- Sc₂Ge₂Te₅ [P3̄m1]: LDA calculated smallest direct gap 0.804 eV
- GaB₅N₆ [P6̄2m], biaxial ε∥ = -0.8%, (112̄0) plane: r2SCAN+D3(BJ) calculated smallest direct gap 4.474 eV
- CuAlAsCl [R3m], biaxial ε∥ = +1.2%, (0001) plane: HSE03 calculated smallest direct gap 2.151 eV
- Bi₃SbSe₆, two-dimensional (2D) nanosheet: PBE0@PBE calculated smallest direct gap 2.127 eV
- TiPtS₂Se₂ [C2/m]: rev-vdW-DF2 (remark: doubtful: the gap is so narrow that the bands may be crossed or inverted) calculated smallest direct gap 0.123 eV
- GaSbO₄ [P3₁21]: revPBE+D3(BJ) calculated smallest direct gap 2.347 eV
- LiScAs₂O₇ [C2]: r2SCAN calculated smallest direct gap 4.255 eV
- AsTaO₄ [Cmmm]: GW (G0W0@PBE) calculated smallest direct gap 1.776 eV
- GaAl₂AsSb₂ [Imm2], at a pressure of 6 GPa: HSE06@PBE calculated smallest direct gap 1.508 eV
- Ge₇SeTe₆ [R3], biaxial ε∥ = -3.6%, (0001) plane: SCAN (remark: doubtful: the gap is so narrow that the bands may be crossed or inverted) calculated smallest direct gap 0.556 eV
- Mn₂SeSO₈ [Amm2], (100)-layered antiferromagnetic order: rSCAN calculated smallest direct gap 2.584 eV
- MgZnGa4O8 [F-43m]: PW91 calculated smallest direct gap 2.690 eV; vs lab value: Zn0.5Mg0.5Ga2O4 (alloy, spinel, Fd-3m): optical gap = 4.75 eV (single crystal, 298 K, direct, from α² extrapolation, optical absorption)